Calculations on ordered Ga₀.₄Al₀.₆P (Cm, #8) (-0.75% uniaxial deformation along [100]) with r2SCAN meta-GGA yield a strong-absorption onset (α = 10 μm⁻¹) of 3.484 eV, a spectral reflectance at 589 nm of 26.83 %, a refractive index n (λ = 589 nm) of 3.149, a k (589 nm) of 0.000, a refractive index n (λ = 193 nm) of 1.616 and a k (193 nm) of 3.051. With HSE06 hybrid DFT, we obtain for TaSrNO₂ (Pmc2₁, #26) (+2% [010] uniaxial strain, lateral dimensions fixed) a strong-absorption onset (α = 10 μm⁻¹) of 3.990 eV, a spectral reflectance at 589 nm of 16.59 %, a refractive index n (λ = 589 nm) of 2.375, a k (589 nm) of 0.000, a refractive index n (λ = 193 nm) of 2.278 and a k (193 nm) of 0.959. With HSE06 hybrid DFT, we obtain for NiBaCl₆ (R3̄m, #166) (at 4 GPa) a strong-absorption onset (α = 10 μm⁻¹) of 1.516 eV, a spectral reflectance at 589 nm of 37.87 %, a refractive index n (λ = 589 nm) of 3.308, a k (589 nm) of 1.654, a refractive index n (λ = 193 nm) of 1.407 and a k (193 nm) of 0.216. With mBJ, we obtain for wurtzite-stannite copper zinc silicon selenide (at 2 GPa) a strong-absorption onset (α = 10 μm⁻¹) of 2.758 eV, a spectral reflectance at 589 nm of 25.15 %, a refractive index n (λ = 589 nm) of 3.004, a k (589 nm) of 0.149, a refractive index n (λ = 193 nm) of 2.524 and a k (193 nm) of 1.756. Calculations on AuS₂Cl (C222₁, #20) (-0.5% uniaxial deformation along [100]) with rev-vdW-DF2 yield a strong-absorption onset (α = 10 μm⁻¹) of 1.302 eV, a spectral reflectance at 589 nm of 48.78 %, a refractive index n (λ = 589 nm) of 2.723, a k (589 nm) of 2.721, a refractive index n (λ = 193 nm) of 2.019 and a k (193 nm) of 1.372. With DFT (PBEsol), we obtain for Al₂Zn₃S₅Se (R3, #146) (under biaxial strain of +3% in the (0001) plane, other dimensions fixed) a strong-absorption onset (α = 10 μm⁻¹) of 3.319 eV, a spectral reflectance at 589 nm of 21.52 %, a refractive index n (λ = 589 nm) of 2.730, a k (589 nm) of 0.019, a refractive index n (λ = 193 nm) of 2.404 and a k (193 nm) of 1.897. With r2SCAN meta-GGA, we obtain for ditantalum pentoxide (Pnma, #62) (cell parameters taken from V₂O₅) a strong-absorption onset (α = 10 μm⁻¹) of 4.495 eV, a spectral reflectance at 589 nm of 14.07 %, a refractive index n (λ = 589 nm) of 2.200, a k (589 nm) of 0.000, a refractive index n (λ = 193 nm) of 2.220 and a k (193 nm) of 1.006. Experimentally, unstrained Ta2O5 (phase not stated) has a refractive index of 2.24 (single crystal, at 514.5 nm). Calculations on PbGe2Si5 (Pmm2) with r2SCAN meta-GGA yield a strong-absorption onset (α = 10 μm⁻¹) of 1.811 eV, a spectral reflectance at 589 nm of 43.18 %, a refractive index n (λ = 193 nm) of 0.886 and a k (193 nm) of 2.654. Calculations on SiC₂N₄ (Pn3̄m, #224) ((111) biaxial strain, ε = +3.6%) with TASK yield a strong-absorption onset (α = 10 μm⁻¹) of 5.615 eV, a spectral reflectance at 589 nm of 5.426 %, a refractive index n (λ = 589 nm) of 1.607, a k (589 nm) of 0.000, a refractive index n (λ = 193 nm) of 1.929 and a k (193 nm) of 1.289. With HSE06 hybrid DFT, we obtain for Pb₂CaO₅ (P1̄, #2) a strong-absorption onset (α = 10 μm⁻¹) of 2.528 eV, a spectral reflectance at 589 nm of 19.07 %, a refractive index n (λ = 589 nm) of 2.527, a k (589 nm) of 0.225, a refractive index n (λ = 193 nm) of 1.720 and a k (193 nm) of 0.862. Calculations on ZnTl₂F₄ (I4/mmm, #139) ((001) biaxial strain, ε = -1%) with r2SCAN meta-GGA yield a strong-absorption onset (α = 10 μm⁻¹) of 4.218 eV, a spectral reflectance at 589 nm of 10.33 %, a refractive index n (λ = 589 nm) of 1.947, a k (589 nm) of 0.000, a refractive index n (λ = 193 nm) of 1.855 and a k (193 nm) of 0.785. Calculations on As2SSe2 (C2/m) with DFT-LDA (remark: doubtful) yield a strong-absorption onset (α = 10 μm⁻¹) of 1.073 eV. Calculations on TiZrBaO₅ (C2/c, #15) with N12-SX yield a strong-absorption onset (α = 10 μm⁻¹) of 5.827 eV, a spectral reflectance at 589 nm of 10.56 %, a refractive index n (λ = 589 nm) of 1.963, a k (589 nm) of 0.000, a refractive index n (λ = 193 nm) of 2.713 and a k (193 nm) of 0.784. With revM06, we obtain for B8 baria (under biaxial strain of -2.4% in the (112̄0) plane, other dimensions fixed) a strong-absorption onset (α = 10 μm⁻¹) of 6.374 eV, a spectral reflectance at 589 nm of 10.01 %, a refractive index n (λ = 589 nm) of 1.926, a k (589 nm) of 0.000, a refractive index n (λ = 193 nm) of 2.349 and a k (193 nm) of 0.155. Experiment gives unstrained BaO (Fm-3m) a refractive index of 1.98 (at 589 nm, made by fusion). With r2SCAN meta-GGA, we obtain for Ba2CdSe2F2 (P-4m2) (+1.2% shear strain between [100] and [001]) a strong-absorption onset (α = 10 μm⁻¹) of 3.494 eV, a spectral reflectance at 589 nm of 16.23 %, a refractive index n (λ = 589 nm) of 2.349, a k (589 nm) of 0.000, a refractive index n (λ = 193 nm) of 1.717 and a k (193 nm) of 1.284. With HSE06 hybrid DFT, we obtain for Al₄GaInSb₄P₂ (Cm, #8) a strong-absorption onset (α = 10 μm⁻¹) of 2.691 eV, a spectral reflectance at 589 nm of 31.29 %, a refractive index n (λ = 589 nm) of 3.531, a k (589 nm) of 0.152, a refractive index n (λ = 193 nm) of 1.148 and a k (193 nm) of 2.666. Calculations on Sn3P4 (P-43m) (-0.8% biaxial strain in the (111) plane) with HSE06 hybrid DFT yield a strong-absorption onset (α = 10 μm⁻¹) of 2.284 eV, a spectral reflectance at 589 nm of 35.29 %, a refractive index n (λ = 589 nm) of 3.896, a k (589 nm) of 0.337, a refractive index n (λ = 193 nm) of 1.575 and a k (193 nm) of 2.752. With r2SCAN+D3(BJ), we obtain for SnHf₃S₇Se (P3m1, #156) a strong-absorption onset (α = 10 μm⁻¹) of 2.210 eV, a spectral reflectance at 589 nm of 33.16 %, a refractive index n (λ = 589 nm) of 3.693, a refractive index n (λ = 193 nm) of 2.498 and a k (193 nm) of 1.737. Calculations on ordered K₀.₅Na₀.₅Zn₀.₅Cd₀.₅Sb₀.₅As₀.₅ (P3m1, #156) with GW (G0W0 from HSE06) yield a strong-absorption onset (α = 10 μm⁻¹) of 1.804 eV, a spectral reflectance at 589 nm of 29.69 %, a refractive index n (λ = 589 nm) of 3.275, a k (589 nm) of 0.598, a refractive index n (λ = 193 nm) of 1.138 and a k (193 nm) of 1.491. With DD-PBE0, we obtain for Cd3HgS4 (Amm2) (-0.75% biaxial strain in the (010) plane) a strong-absorption onset (α = 10 μm⁻¹) of 2.965 eV, a spectral reflectance at 589 nm of 20.23 %, a refractive index n (λ = 589 nm) of 2.575, a k (589 nm) of 0.362, a refractive index n (λ = 193 nm) of 2.250 and a k (193 nm) of 1.361. With DFT (PBEsol), we obtain for indium(II) sulfide (Pnnm, #58) (shear strain of +1.12% between the [010] and [100] directions) a strong-absorption onset (α = 10 μm⁻¹) of 1.772 eV, a spectral reflectance at 589 nm of 36.09 %, a refractive index n (λ = 589 nm) of 3.915, a k (589 nm) of 0.587, a refractive index n (λ = 193 nm) of 1.754 and a k (193 nm) of 2.203. Calculations on KBaHgSb (P-43m) with N12-SX yield a strong-absorption onset (α = 10 μm⁻¹) of 1.522 eV, a spectral reflectance at 589 nm of 49.66 %, a refractive index n (λ = 589 nm) of 4.065, a refractive index n (λ = 193 nm) of 1.377 and a k (193 nm) of 1.829. Calculations on InB₃N₂P₂ (Pmm2, #25) ((010) biaxial strain, ε = +3%) with r2SCAN+rVV10 yield a strong-absorption onset (α = 10 μm⁻¹) of 1.059 eV, a spectral reflectance at 589 nm of 33.10 %, a refractive index n (λ = 589 nm) of 3.009, a k (589 nm) of 1.385, a refractive index n (λ = 193 nm) of 2.706 and a k (193 nm) of 0.697. With r2SCAN meta-GGA, we obtain for 4H-germanium (shear strain of +1.5% between the [112̄0] and [11̄00] directions) a strong-absorption onset (α = 10 μm⁻¹) of 1.791 eV, a k (589 nm) of 1.182, a refractive index n (λ = 193 nm) of 1.023 and a k (193 nm) of 2.733. As measured, unstrained Ge (amorphous) has a refractive index of 4 (long-wavelength limit).